{"compound": "orthorhombic FeUSi", "space_group": "Pnma", "method": "DFT (r2SCAN)", "remark": "the magnetic order is undecided", "magnetization M [μ_B/atom]": 0.18}
{"compound": "rhombohedral YO (yttrium monoxide)", "space_group": "R-3m", "method": "DFT (r2SCAN)", "magnetization M [μ_B/atom]": 0.00}
{"compound": "tetragonal HgAg2O2", "space_group": "P4_32_12", "method": "DFT (r2SCAN)", "magnetization M [μ_B/atom]": 0.00}
{"compound": "rhombohedral NiBa3O4", "space_group": "R-3c", "method": "HSEsol", "magnetization M [μ_B/atom]": 0.00}
{"compound": "triclinic Al7Ga24InN32", "space_group": "P1", "method": "r2SCANh", "magnetization M [μ_B/atom]": 0.00}
{"compound": "tetragonal WHf7Cr8F48", "space_group": "I4/mmm", "method": "r2SCAN+U", "remark": "the magnetic order is undecided", "magnetization M [μ_B/atom]": 0.22}
{"compound": "orthorhombic Ru5Tc2W", "space_group": "Amm2", "method": "DFT (r2SCAN)", "magnetization M [μ_B/atom]": 0.00}
{"compound": "MgSnP2", "space_group": "I-42d", "method": "r2SCANh", "magnetization M [μ_B/atom]": 0.00}
{"compound": "YRh3B2", "space_group": "P6/mmm", "method": "r2SCAN+rVV10", "magnetization M [μ_B/atom]": 0.00}
{"compound": "La7Ta3W4O30", "space_group": "P-1", "method": "hybrid DFT (HSE06)", "magnetization M [μ_B/atom]": 0.00}
{"compound": "alpha-AuTi", "method": "DFT (r2SCAN)", "magnetization M [μ_B/atom]": 0.00}
{"compound": "cubic ordered Mg0.125Cd0.875Te", "space_group": "F-43m", "method": "r2SCAN+rVV10", "magnetization M [μ_B/atom]": 0.00}
{"compound": "Gd8Nb7O28(PO4)", "space_group": "C2", "method": "DFT (r2SCAN)", "remark": "the magnetic order is undecided", "magnetization M [μ_B/atom]": 0.00}
{"compound": "TlSc4Se3", "space_group": "P63/mmc", "method": "r2SCAN+rVV10", "magnetization M [μ_B/atom]": 0.00}
{"compound": "tetragonal ordered MgSn0.875Si0.125As2", "space_group": "I-4", "method": "HSEsol", "magnetization M [μ_B/atom]": 0.00}
{"compound": "Mg3Au2Hg", "space_group": "P4/mmm", "method": "DFT (r2SCAN)", "magnetization M [μ_B/atom]": 0.00}